[HSE06 hybrid DFT] TaLuPb2O6 in #146: theoretical minimum direct band gap = 4.02 eV, theoretical band gap with SOC = 3.69 eV
[DFT-LDA] TlScHf2N2 in P63/mmc, neutral N vacancy: vacancy-induced change in total magnetic moment = 0.00 μB
[HSEsol] Ag2TeO3 in #14: net magnetization = 0.00 μB per atom
[r2SCAN meta-GGA] In2CuPt2Hf3Sb(001) in #119: E_surf = 1.96 J/m²
[r2SCAN meta-GGA] Cr3Si-type Nb3Sb: crystallographic density Dx = 9.02 g/cm^3, decomposition energy ΔEd (compound minus competing phases) = -140 meV/atom, atomization energy per atom = 5.80 eV atom⁻¹, total DOS at the Fermi energy = 0.33 per eV per atom; vs lab value: density = 9.126 g/cm³ (β-W)
[r2SCAN meta-GGA] Hg3CdIn2O4(BO3)2 in Pbam, (001) surface (remark: may be polar): E_surf = 0.80 J/m²
[r2SCAN meta-GGA] Re2Mo3W3Zr4 in #166: net magnetization = 0.00 μB per atom
[r2SCAN meta-GGA] AlLaN2 in #152: rigidity modulus = 86 GPa, E = 217 GPa
[r2SCAN meta-GGA] Ga3Cu3Ir7Hf7Li3Sb4 in #146: crystallographic density Dx = 12.94 g/cm^3, atomization energy per atom = 5.49 eV atom⁻¹
[r2SCAN meta-GGA] CdPoO3 in R3c: E_form = -1.15 eV atom⁻¹
[r2SCAN meta-GGA] Ag3Au(SO4)Te in P213: theoretical bandgap energy = 0.53 eV
[r²SCAN+rVV10] W8TaGaSe3S15 in #164: crystallographic density Dx = 7.43 g/cm^3, decomposition energy ΔEd (compound minus competing phases) = 39 meV/atom, atomization energy per atom = 5.59 eV atom⁻¹
[r2SCAN meta-GGA] Y2NaPS2 in #164, neutral vacant S site (Va_S), S-rich: energy of formation = 4.53 eV
[r2SCAN meta-GGA] Ac2Ba2Si2O9 in #14: mean atomic volume = 17.4 Å3/atom
[r²SCAN+U] CuLiO2 in #12: weighted surface energy of the Wulff shape = 0.57 J/m², area fraction of the dominant facet family in the Wulff shape = 56 %, flatness of the crystal's equilibrium form = 2.45, elongation ratio of the Wulff shape = 1.97, equilibrium morphology sphericity = 0.67, E_f of a 5 nm nanoparticle = -1.184 eV atom⁻¹
[HSE06 hybrid DFT] Ru4HgNa3O12 in #146: largest atomic magnetic moment = 1.55 μB, μ0M = 0.05 T
[r²SCAN+rVV10] 1T'-MoTe2(001): E_surf = 0.18 J/m²
[r²SCAN+rVV10] Al3SiTe2 in R3m: mean atomic volume = 25.1 Å3/atom
[RPBE] Ti2NiCuBa4O12 in #8, compare: mixture: V_RPBE = 14.19 Å3/atom, energy of formation E_f at the RPBE level = -2.117 eV atom⁻¹, largest magnetic moment on any atom in GGA-RPBE = 0.41 μB
[r2SCAN meta-GGA] Pd2RhCa3Sr3(11-20) in #174: E_surf = 0.59 J/m²
[r2SCAN meta-GGA] Ca7CuAl17Se32 in P1: crystallographic density Dx = 3.82 g/cm^3, decomposition energy ΔEd (compound minus competing phases) = 42 meV/atom, atomization energy per atom = 4.10 eV atom⁻¹
[r²SCAN+rVV10] Bi2Tl(21-30) in #191: work function Φ = 3.86 eV
[r2SCAN meta-GGA] Th5Ac3O14 in #166 (remark: the magnetic order is undecided): largest atomic magnetic moment = 0.02 μB, μ0M = 0.03 T, magnitude of the spin polarization at the Fermi level = 46 %
[r²SCAN+U] Ni12Mg11CuO24 in #12: K0 = 189 GPa